PBE predicts that substitutional Ga on the Ti site in TiSi2O6 (C222, No. 21) (1 of 4 replaced) has an a of 5.174 angstrom, a unit-cell edge length b of 9.484 angstrom, a cell parameter along the c axis of 5.853 angstrom, an avg. dopant–NN distance (4 neighbors) of 1.832 angstrom and a relative change in volume per atom of -0.218 %.

PW91 gives the (001) surface plane of Hf2Au (I4/mmm, No. 139) (slab thickness = 11.5 Å) (remark: doubtful: it includes the strain energy of another functional's geometry) a surface energy of 2.70 J/m2.

PBE gives the (100) surface plane of GeSi3 (Pmn21, No. 31) (hydrogen-terminated film, 11.6 Å thick) an IP of 4.58 eV.

r2SCAN+D3(BJ) gives Ga5AlN6 (P3m1, No. 156) a theoretical widest gap in the density of states around E_F of 2.770 eV and a theoretical E_gap (HOMO-LUMO) of 2.770 eV.

WC predicts that the (10-10) surface plane of NiAs-type PtSb (slab thickness = 11.0 Å) has an average DOS within approximately ±0.2 eV of the Fermi level of 0.470 states/eV per atom.

PET-OMat-S (machine-learned potential) predicts that ScIn3C3 (P-6m2, No. 187) has a bulk modulus K of 80 GPa.

WC gives a neutral Sb monovacancy in AlSb (I-4m2, No. 119) (in-plane strain: +1.6% biaxial, plane: (001), cell size: 54 atoms, μ_Al at the Al-rich limit) (remark: doubtful: it includes the strain energy of another functional's geometry) a defect formation enthalpy ΔH_f of 3.18 eV.

PBE gives Cd3SeTe2 (Imm2) a volume of 33.7 Å³/atom.